InNSr [P4/nmm, No. 129] / optB86b-vdW / average volume per atom: 21 Å3/atom